Simulation summary

| crystal | symmetry | method | G-modulus [GPa] | Young's modulus E [GPa] |
|---|---|---|---|---|
| L10 TaIr | - | r²SCAN | 116 | 308 |
| Ti3Pd5 | P4/mmm, No. 123 | r²SCAN | 49 | 133 |